Computed values

compound  space group  method  result
intermetallic YScMg₄Zn₂  No. 115  r2SCAN meta-GGA  field gradient Vzz (Zn) 0.04 ×10²¹ V/m²; field gradient's asymmetry (Zn) 0.65; quadrupole coupling size (Zn) 0.122 MHz; highest NQR line (Zn) 0.034 MHz
intermetallic YZr₂Co₉  No. 166  r2SCAN meta-GGA  field gradient Vzz (Y) 6.00 ×10²¹ V/m²; field gradient's asymmetry (Y) 0.00; field gradient Vzz (Zr) 2.26 ×10²¹ V/m²; field gradient's asymmetry (Zr) 0.00; quadrupole coupling size (Zr) 9.60 MHz; highest NQR line (Zr) 2.88 MHz
MgCrF5  Immm  r2SCAN+U  field gradient Vzz (Mg) -3.70 ×10²¹ V/m²; field gradient's asymmetry (Mg) 0.55; quadrupole coupling size (Mg) 17.8 MHz; highest NQR line (Mg) 5.08 MHz; field gradient Vzz (Cr) 0.84 ×10²¹ V/m²; field gradient's asymmetry (Cr) 0.47
RbAsO₂  No. 57  r2SCAN meta-GGA  field gradient Vzz (Rb) 3.25 ×10²¹ V/m²; field gradient's asymmetry (Rb) 0.22; quadrupole coupling size (Rb) 10.5 MHz; highest NQR line (Rb) 5.29 MHz; field gradient Vzz (As) -32.0 ×10²¹ V/m²; field gradient's asymmetry (As) 0.27
cesium rubidium nickel hydride CsRbNiH₆  No. 156  r2SCAN+rVV10  field gradient Vzz (Cs) 3.96 ×10²¹ V/m²; field gradient's asymmetry (Cs) 0.00; quadrupole coupling size (Cs) 0.328 MHz; highest NQR line (Cs) 0.070 MHz; field gradient Vzz (Rb) 5.66 ×10²¹ V/m²; field gradient's asymmetry (Rb) 0.00
intermetallic Ca₅Y  No. 10  r2SCAN meta-GGA  field gradient Vzz (Y) -2.48 ×10²¹ V/m²; field gradient's asymmetry (Y) 0.76
lithium silver palladium fluoride LiAgPdF₆  No. 163  r2SCAN meta-GGA  field gradient Vzz (Li) -0.015 ×10²¹ V/m²; field gradient's asymmetry (Li) 0.00; quadrupole coupling size (Li) 0.015 MHz; highest NQR line (Li) 0.007 MHz; field gradient Vzz (Ag) -3.09 ×10²¹ V/m²; field gradient's asymmetry (Ag) 0.00
huntite-type GdAl₃B₄O₁₂  -  r2SCAN meta-GGA  field gradient Vzz (Gd) -9.78 ×10²¹ V/m²; field gradient's asymmetry (Gd) 0.00; quadrupole coupling size (Gd) 300 MHz; highest NQR line (Gd) 150 MHz; field gradient Vzz (Al) -0.32 ×10²¹ V/m²; field gradient's asymmetry (Al) 0.93
CsNaHfSe3  Cmcm  r2SCAN+rVV10  field gradient Vzz (Cs) 8.46 ×10²¹ V/m²; field gradient's asymmetry (Cs) 0.26; quadrupole coupling size (Cs) 0.702 MHz; highest NQR line (Cs) 0.149 MHz; field gradient Vzz (Na) 0.20 ×10²¹ V/m²; field gradient's asymmetry (Na) 0.63
cobalt palladium telluride CoPd₂Te₆  No. 12  r2SCAN+rVV10  field gradient Vzz (Co) 2.02 ×10²¹ V/m²; field gradient's asymmetry (Co) 0.52; quadrupole coupling size (Co) 20.5 MHz; highest NQR line (Co) 4.27 MHz; field gradient Vzz (Pd) 2.29 ×10²¹ V/m²; field gradient's asymmetry (Pd) 0.25
Cs₃H₂I  No. 164  r2SCAN+rVV10  field gradient Vzz (H) -0.023 ×10²¹ V/m²; field gradient's asymmetry (H) 0.00; quadrupole coupling size (H) 0.0016 MHz; highest NQR line (H) 0.0012 MHz; field gradient Vzz (I) 6.62 ×10²¹ V/m²; field gradient's asymmetry (I) 0.00
ReCs₂I₂Br₄  No. 139  r2SCAN+rVV10  field gradient Vzz (Cs) 1.26 ×10²¹ V/m²; field gradient's asymmetry (Cs) 0.00; quadrupole coupling size (Cs) 0.104 MHz; highest NQR line (Cs) 0.022 MHz; field gradient Vzz (Re) 3.33 ×10²¹ V/m²; field gradient's asymmetry (Re) 0.00